First-principles data

Compound  Symmetry  System  Method  Remark  Result
Pd8AgGa2  C2/m  (110) surface, 11.4 Å film  r2SCAN+SOC  doubtful: it includes the strain energy of another functional's geometry  surface energy σ 1.59 J/m²
PuCl3  P63/m  (0001) surface, 4.2 Å film  r²SCAN  doubtful  workfunction 5.16 eV
La₂Pd₄As₃Te  P4̄m2  neutral As antisite on the Pd site (site 3 of 3), 30-atom cell, from the pure elements  PET-OMat-S (machine-learned potential)  -  formation enthalpy 1.45 eV
CrCo2Zn2  I4/mmm  neutral Co-on-Cr antisite, 25-atom cell  PBEsol  -  density of states within about 0.4 eV of the Fermi energy 0.801 states/eV per atom
Sr₃ScIn₁₂  P4/mmm  neutral In vacancy (site 5 of 5), 32-atom cell, from the pure elements  PET-OMat-S (machine-learned potential)  -  formation enthalpy 0.93 eV
Co₆BGe₂  P6̄2m  -  PBEsol  -  density of states within about 0.4 eV of the Fermi energy 1.153 states/eV per atom; spin polarization near EF -49.71 %; maximum spin magnetic moment on a single atom 1.016 Bohr magnetons
Ga₅AlP₂As₄  Pmm2  Ga-site Ge (site 4 of 5), 1 in 10  TPSS  doubtful: it includes the strain energy of another functional's geometry  ΔE_sub 1.50 eV
Pb₃Sn₂HgTe₆  Pm  neutral H interstitial, 24-atom cell  LDA  -  density of states within about 0.4 eV of the Fermi energy 0.224 states/eV per atom
InAl₂AsSb₂(010) slab  Imm2  19.4 Å film  PBEsol  -  surface energy σ 0.62 J/m²
Ca₈N₄Se  I4̄m2  neutral Ca interstitial, 26-atom cell, from the pure elements  r²SCAN  -  formation enthalpy 1.46 eV
Hf₃TaRh₂(110) slab  P4/mmm  9.2 Å film  HSE06  -  calculated bandgap 0.00 eV
Sr₂Ir₃AuGa₄  C222  Ga-site Pb (site 1 of 3), 1 in 12  r²SCAN  -  lattice constant a 6.309 Å; lattice parameter b 6.102 Å; c lattice constant 10.33 Å; mean distance between the dopant and its 4 nearest neighbours 2.689 Å; ΔV/V (per-atom volumes) 2.323 %
ZrIr2In  I4/mmm  (100) surface, 4.3 Å film  PBEsol  -  workfunction 4.27 eV
MoGeO₂  R3̄m  -  PBEsol  -  density of states within about 0.2 eV of the Fermi energy 0.335 states/eV per atom; average Fermi velocity 6.224 10⁵ m/s; VRH shear modulus G 82.91 GPa; VRH-averaged elastic modulus E 212.0 GPa; C11 308.2 GPa; C12 113.3 GPa
Cs₂OsCl₅Br  I4mm  -  r²SCAN  -  heat of formation -1.45 eV atom⁻¹
Fe₂Zr₃Si₄(010) slab  C2/m  5.8 Å film  HISS  -  total magnetic moment per atom 0.54 Bohr magnetons per atom
RuRh4  R-3m  (10-11) surface, 9.2 Å film  PBEsol  -  workfunction 4.92 eV
MgLa₂Ir₃Ge₄  P4̄m2  -  HSE06  -  density of states within about 0.4 eV of the Fermi energy 0.448 states/eV per atom
MgSc₄Ag₅  P4/mmm  Sc-site Hf (site 2 of 2), 1 in 16  PBEsol  -  density of states within about 0.4 eV of the Fermi energy 0.882 states/eV per atom
TiCoPtAl  I4̄m2  -  PBEsol  -  mean atomic volume 13.4 Å³ per atom
Pd6Au3In2Sb  Immm  (001) surface, 12.9 Å film  PBEsol  -  workfunction 4.89 eV
Na₂ThAs₂  P3̄m1  neutral Na vacancy, 45-atom cell  PBEsol  -  calculated max. energy gap near EF 1.237 eV; calculated HOMO-LUMO energy gap ΔEHL 0.000 eV
Al₂AsSb  C2/m  Sb-site Ge, 1 in 18  LDA  doubtful: it includes the strain energy of another functional's geometry  ΔE_sub 0.31 eV
SrHf₂N₃  C2/m  N-site F (4-fold site), 1 in 15  HSE06  doubtful: it includes the strain energy of another functional's geometry  ΔE_sub -0.48 eV